Simulation summary

crystal & symmetry & case & theory & remark & formation energy E_f [eV] \\
\hline
Mg3 Rh4 Ti1 & #123 & neutral antisite Ti on the Mg sublattice (Ti_Mg) (site 2 of 3), 32 atoms per supercell, pure elements as reference & PET-MAD-S 1.6 (machine-learned potential) & - & -1.61 \\
C3 Ge2 Sn5 & #156 & neutral missing Ge atom (v_Ge) (site 1 of 2), 30 atoms per supercell, pure elements as reference & optB88-vdW & doubtful: it includes the strain energy of another functional's geometry & -1.67 \\
In3 N8 Sc4 Y1 & #6 & neutral antisite Y on the In sublattice (Y_In) (site 2 of 3), 32 atoms per supercell, pure elements as reference & LDA & doubtful: it includes the strain energy of another functional's geometry & -4.31 \\
Al3 Cu2 Pt1 Zr3 & #157 & neutral missing Zr atom (v_Zr), 27 atoms per supercell, pure elements as reference & rev-vdW-DF2 & doubtful: it includes the strain energy of another functional's geometry & 3.61 \\
Al1 Ir1 Sc2 & #225 & neutral missing Al atom (v_Al), 32 atoms per supercell, pure elements as reference & PBEsol & - & 0.69 \\
Si1 Sr1 Zn1 & #194 & neutral missing Sr atom (v_Sr), 24 atoms per supercell, pure elements as reference & SevenNet-0 (machine-learned potential) & - & 2.68 \\
Al1 Pt2 Y1 & #166 & neutral antisite Al on the Pt sublattice (Al_Pt), 32 atoms per supercell, pure elements as reference & PBEsol & doubtful: the cell, or its vacuum, may be too small for this result & 0.80 \\
Hf3 Si2 & #127 & neutral missing Hf atom (v_Hf) (6-fold site), 30-atom host supercell, Hf-rich regime & PET-OMat-S (machine-learned potential) & - & 3.95 \\